Computed values

Formula	Symmetry	Case	Functional	Remark	Result
ordered Hf0.5Zr0.5O2	Pc, monoclinic	Al_Hf-W_Hf pair, polar orthorhombic phase, Hf and Zr in alternate (001) planes, charge -1, spin 1, about C1 symmetry, nucleus: O with 1 W at 2.09 Å, 2 Zr at 2.14 to 2.29 Å and 1 Hf at 2.25 Å, 2.09 Å from the atom with the most spin	DFT-HSE06	-	a_iso(¹⁷O) 1.36 MHz; A_dip(¹⁷O) (A∥ = A_iso + 2A_dip) 2.01 MHz; N↑ − N↓ in the atom's Voronoi cell 0.065 electrons; p-projected spin magnetization within the atom's PAW sphere 0.014 electrons
beta-Si3N4	P63/m	Hf on Si's site next to interstitial O, charge -1, spin 1/2, about C1 symmetry, nucleus: O with 1 Si at 1.79 Å, 1 Hf at 2.04 Å and 1 N at 2.06 Å, part of the defect and with the most spin	PBEsol on HSE06 geometries	this charge is never the stable one	a_iso(¹⁷O) -25.0 MHz; A_dip(¹⁷O) (A∥ = A_iso + 2A_dip) -71.7 MHz; ¹⁷O quadrupole coupling constant -5.06 MHz; N↑ − N↓ in the atom's Voronoi cell 0.451 electrons
rutile TiO2	P4_2/mnm, tetragonal	point defect Pd_Ti, charge +2, spin 1, about Cs symmetry, nucleus: O with 3 Ti at 1.91 to 2.10 Å, 2.7 Å from the atom with the most spin	DD-PBE0 on HSE06 geometries	a lower, rearranged state exists	a_iso(¹⁷O) -5.66 MHz; A_dip(¹⁷O) (A∥ = A_iso + 2A_dip) 3.49 MHz; ¹⁷O quadrupole coupling constant -1.76 MHz; N↑ − N↓ in the atom's Voronoi cell 0.079 electrons
MgO	-	point defect Au_Mg, charge +2, spin 1/2, about D4h symmetry, nucleus: O with 1 Au at 2.02 Å and 5 Mg at 2.15 to 2.26 Å, 2.02 Å from the atom with the most spin, mean of 4 alike	DD-PBE0 on HSE06 geometries	-	a_iso(¹⁷O) -8.18 MHz; A_dip(¹⁷O) (A∥ = A_iso + 2A_dip) -5.37 MHz; ¹⁷O quadrupole coupling constant -8.85 MHz; N↑ − N↓ in the atom's Voronoi cell 0.025 electrons
beta-Ga2O3	C2/m, monoclinic	point defect Se_O, charge +1, spin 1/2, on the O site with 3 Ga at a mean 1.91 Å, about C1 symmetry, nucleus: O with 3 Ga at 1.85 to 1.93 Å, 3.26 Å from the atom with the most spin	DFT-HSE06	this charge is never the stable one	a_iso(¹⁷O) -16.1 MHz; A_dip(¹⁷O) (A∥ = A_iso + 2A_dip) -5.36 MHz; ¹⁷O quadrupole coupling constant 6.89 MHz; asymmetry parameter η 0.15; N↑ − N↓ in the atom's Voronoi cell 0.035 electrons; s-orbital spin population in the atom's PAW sphere 0.002 electrons
monoclinic ZrO2	-	point defect Ni_Zr, charge +2, spin 1, about C1 symmetry, nucleus: O with 1 Ni at 1.92 Å and 2 Zr at 2.38 to 2.55 Å, with the most spin	DFT-HSE06	a lower, rearranged state exists	a_iso(¹⁷O) -31.4 MHz; A_dip(¹⁷O) (A∥ = A_iso + 2A_dip) -64.6 MHz; ¹⁷O quadrupole coupling constant -12.9 MHz; asymmetry parameter η 0.73; N↑ − N↓ in the atom's Voronoi cell 0.962 electrons; s-orbital spin population in the atom's PAW sphere 0.015 electrons
bixbyite Y2O3	-	Ge_Y-Zr_Y pair, charge +1, spin 1/2, on the Y site with 6 O at a mean 2.28 Å and the Y site with 6 O at a mean 2.28 Å, about C1 symmetry, nucleus: O with 3 Y at 2.23 to 2.26 Å and 1 Ge at 2.46 Å, 2.46 Å from the atom with the most spin	DFT-HSE06	this charge is never the stable one	a_iso(¹⁷O) -51.0 MHz; A_dip(¹⁷O) (A∥ = A_iso + 2A_dip) -14.2 MHz; ¹⁷O quadrupole coupling constant -1.46 MHz; asymmetry parameter η 0.54; N↑ − N↓ in the atom's Voronoi cell 0.096 electrons; s-orbital spin population in the atom's PAW sphere 0.006 electrons
ZnO	-	Ag_Zn-Mg_Zn pair, charge +1, spin 1, about C1 symmetry, nucleus: O with 1 Mg at 1.93 Å, 2 Zn at 1.98 to 2.00 Å and 1 Ag at 2.09 Å, 2.09 Å from the atom with the most spin	DFT-HSE06	-	a_iso(¹⁷O) -9.61 MHz; A_dip(¹⁷O) (A∥ = A_iso + 2A_dip) -11.8 MHz; N↑ − N↓ in the atom's Voronoi cell 0.174 electrons; s-orbital spin population in the atom's PAW sphere 0.004 electrons; p-projected spin magnetization within the atom's PAW sphere 0.153 electrons
baddeleyite-type HfO2	-	Ca_Hf-S_O pair, charge +1, spin 1/2, on the O site with 3 Hf at a mean 2.08 Å, about C1 symmetry, nucleus: O with 1 S at 2.09 Å and 3 Hf at 2.15 to 2.20 Å, 2.09 Å from the atom with the most spin	DFT-HSE06	this charge is never the stable one	a_iso(¹⁷O) -56.8 MHz; A_dip(¹⁷O) (A∥ = A_iso + 2A_dip) -39.7 MHz; ¹⁷O quadrupole coupling constant -4.44 MHz; asymmetry parameter η 0.29; N↑ − N↓ in the atom's Voronoi cell 0.238 electrons; s-orbital spin population in the atom's PAW sphere 0.008 electrons
α-quartz GeO2	P3121	Al on Ge's site next to N on O's site, charge 0, spin 1, about C1 symmetry, nucleus: O with 1 Al at 1.71 Å and 1 Ge at 1.71 Å, 2.82 Å from the atom with the most spin	PBEsol on HSE06 geometries	-	a_iso(¹⁷O) -3.10 MHz; A_dip(¹⁷O) (A∥ = A_iso + 2A_dip) -3.89 MHz; ¹⁷O quadrupole coupling constant -5.60 MHz; N↑ − N↓ in the atom's Voronoi cell 0.047 electrons
cassiterite (SnO2)	-	Ga_Sn-N_O pair, charge -1, spin 1/2, about C2v symmetry, nucleus: O with 3 Sn at 2.05 to 2.07 Å, 3.22 Å from the atom with the most spin, mean of 2 alike	r2SCAN on HSE06 geometries	in a test radical the isotropic part was over 25% off the all-electron value	a_iso(¹⁷O) 2.63 MHz; A_dip(¹⁷O) (A∥ = A_iso + 2A_dip) 0.32 MHz
alpha-Al2O3	R-3c, rhombohedral	Hf_Al-N_O pair, charge +1, spin 1/2, about C1 symmetry, nucleus: O with 4 Al at 1.85 to 2.02 Å, 2.62 Å from the atom with the most spin	DFT-HSE06	-	a_iso(¹⁷O) -15.4 MHz; A_dip(¹⁷O) (A∥ = A_iso + 2A_dip) -7.90 MHz; ¹⁷O quadrupole coupling constant 2.31 MHz; asymmetry parameter η 0.52; N↑ − N↓ in the atom's Voronoi cell 0.044 electrons; s-orbital spin population in the atom's PAW sphere 0.002 electrons
HfSiO4	I41/amd	Sc on Hf's site, charge 0, spin 1/2, about C1 symmetry, nucleus: O with 1 Si at 1.67 Å, 1 Hf at 2.16 Å and 1 Sc at 2.71 Å, with the most spin	DFT-HSE06	a lower, rearranged state exists	a_iso(¹⁷O) -49.4 MHz; A_dip(¹⁷O) (A∥ = A_iso + 2A_dip) -105 MHz; ¹⁷O quadrupole coupling constant -11.6 MHz; asymmetry parameter η 0.69; N↑ − N↓ in the atom's Voronoi cell 0.669 electrons; s-orbital spin population in the atom's PAW sphere 0.011 electrons
AlN	-	O_N-Si_Al pair, charge -1, spin 1/2, about Cs symmetry, nucleus: O with 3 Al at 1.75 to 1.82 Å, part of the defect, 2.73 Å from the atom with the most spin	PBEsol on HSE06 geometries	-	a_iso(¹⁷O) 5.04 MHz; A_dip(¹⁷O) (A∥ = A_iso + 2A_dip) -3.43 MHz; ¹⁷O quadrupole coupling constant 3.40 MHz; N↑ − N↓ in the atom's Voronoi cell 0.022 electrons
sinoite (Si2N2O)	-	F_O-N_O pair, charge +1, spin 1/2, about Cs symmetry, nucleus: O with 2 Si at 1.62 to 1.63 Å, 5.18 Å from the atom with the most spin, mean of 2 alike	DFT-HSE06	-	a_iso(¹⁷O) -2.18 MHz; A_dip(¹⁷O) (A∥ = A_iso + 2A_dip) -0.39 MHz; ¹⁷O quadrupole coupling constant -5.25 MHz; asymmetry parameter η 0.10; N↑ − N↓ in the atom's Voronoi cell 0.002 electrons; p-projected spin magnetization within the atom's PAW sphere 0.002 electrons
tetragonal TiSrO3	-	Na_Sr-Sc_Ti pair, charge -1, spin 1/2, about C1 symmetry, nucleus: O with 2 Ti at 2.05 to 2.07 Å, 1 Na at 2.74 Å and 2 Sr at 2.74 to 2.81 Å, with the most spin	r2SCAN on HSE06 geometries	this charge is never the stable one; some of the distortion may be the host's own; in a test radical the isotropic part was over 25% off the all-electron value	a_iso(¹⁷O) -70.5 MHz; A_dip(¹⁷O) (A∥ = A_iso + 2A_dip) -89.7 MHz
low quartz (SiO2)	-	N_O-Na_i pair, charge -1, spin 1/2, about C1 symmetry, nucleus: O with 2 Si at 1.59 to 1.66 Å, 1.66 Å from the atom with the most spin	r2SCAN on HSE06 geometries	this charge is never the stable one; in a test radical the isotropic part was over 25% off the all-electron value	a_iso(¹⁷O) -16.9 MHz; A_dip(¹⁷O) (A∥ = A_iso + 2A_dip) -1.96 MHz
InGaZnO4	P2/m	Li on Zn's site next to Li on Zn's site, Ga and Zn ordered in rows, charge -1, spin 1/2, about Cs symmetry, nucleus: O with 2 Ga at 1.86 to 2.12 Å and 2 Zn at 2.03 Å, 2.67 Å from the atom with the most spin	DD-PBE0 on HSE06 geometries	-	a_iso(¹⁷O) -5.41 MHz; A_dip(¹⁷O) (A∥ = A_iso + 2A_dip) -7.71 MHz; ¹⁷O quadrupole coupling constant -2.74 MHz; N↑ − N↓ in the atom's Voronoi cell 0.040 electrons